DFT-r2SCAN predicts that the Sc-Hf-Rh compound ScHfRh2 (space group #123) has a λ at the reflectance dip of 420 nm and a reflectance at the dip of 31 %.
DFT-r2SCAN gives Sc2Pt2In (space group Immm) a λ at the reflectance dip of 390 nm and a reflectance at the dip of 40 %.
DFT-r2SCAN predicts that the barium nickel copper phosphide BaNiCuP2 (space group #119) has a λ at the reflectance dip of 470 nm and a reflectance at the dip of 26 %.
DFT-r2SCAN gives the Li-Ir-Ga compound LiIrGa2 (space group #225) a λ at the reflectance dip of 560 nm and a reflectance at the dip of 36 %.
r2SCAN+rVV10 predicts that GeLa4SbSe2 (space group #10) has a λ at the reflectance dip of 610 nm and a reflectance at the dip of 29 %.
DFT-r2SCAN gives Sr3LaPt8 (space group R3m) a λ at the reflectance dip of 460 nm and a reflectance at the dip of 44 %.
r2SCAN+rVV10 gives the barium tantalum phosphide BaTaP (space group #129) a λ at the reflectance dip of 630 nm and a reflectance at the dip of 32 %.
DFT-r2SCAN gives the europium platinum hydride EuPtH6 (space group #166) a λ at the reflectance dip of 700 nm and a reflectance at the dip of 13 %.
DFT-r2SCAN gives inverse Heusler CrFe2Ga a λ at the reflectance dip of 490 nm and a reflectance at the dip of 45 %.
DFT-r2SCAN predicts that VAs (space group P-6m2) has a λ at the reflectance dip of 410 nm and a reflectance at the dip of 30 %.
DFT-r2SCAN predicts that the Mg-Ag-Al compound MgAg3Al2 (space group #123) has a λ at the reflectance dip of 520 nm and a reflectance at the dip of 68 %.
DFT-r2SCAN predicts that the Li-Mg-In compound Li2MgIn (space group #225) has a λ at the reflectance dip of 690 nm and a reflectance at the dip of 47 %.
DFT-r2SCAN gives the Ti-In compound Ti5In (space group #189) a λ at the reflectance dip of 410 nm and a reflectance at the dip of 51 %.
DFT-r2SCAN gives the Ca-Pd-Ga compound Ca2PdGa12 (space group #123) a λ at the reflectance dip of 690 nm and a reflectance at the dip of 58 %.
DFT-r2SCAN predicts that the Mg-Hf-Pt-Cu compound MgHfPtCu (space group #216) has a λ at the reflectance dip of 560 nm and a reflectance at the dip of 32 %.
DFT-r2SCAN predicts that Ti3Rh2Au (space group P4/mmm) has a λ at the reflectance dip of 440 nm and a reflectance at the dip of 46 %.